- carborundum (SiC) (P63mc), Sn_Si at the C-core 90° Shockley partial in the basal plane, 4H polytype, Burgers vector 1/3⟨1-100⟩, line along ⟨11-20⟩, glide plane (0001), core structure: glide set, with the single-period reconstruction, one defect per 12.3 Å of line: r²SCAN nearest-neighbour distance of Sn in the bulk, charge state 0 2.09 Å, Löwdin charge of Sn in the bulk, charge state 0 1.09 e, relaxation volume in the bulk, charge state 0 9.6 Å3
- indium monophosphide (InP) (F-43m), Sn_In at the In core of the 30° Shockley partial dislocation, Burgers vector 1/6⟨112⟩, line along ⟨110⟩, glide plane (111), core structure: glide set, with its core atoms paired along the line, one defect per 16.7 Å of line: r²SCAN nearest-neighbour distance of Sn in the bulk, charge state +1 2.54 Å, Löwdin charge of Sn in the bulk, charge state +1 0.59 e
- tin interstitial in amorphous TiO2, charge state +4, ground-state site in each structural model, averaged over models: r²SCAN (remark: this method missed its lab check; a learned potential made the glass) first-neighbour distance of the Sn atom 2.00 Å